Simulation summary

AlNbP$_{2}$Cl$_{2}$ (space group P2/m, #10) by PBE => calculated band gap 0.0 eV
LaNaO$_{2}$ (space group R$\bar{3}$m, #166) by B3LYP => calculated band gap 3.7 eV